Calculated properties

rhombohedral ordered K₀.₅Li₀.₅NbO₃ (space group No. 155), 8 GPa by PBEsol -> electron effective mass 0.50 m_e
tetragonal BaSrZrSnO₆ (space group No. 131) by PBEsol (remark: doubtful) -> electron effective mass 0.43 m_e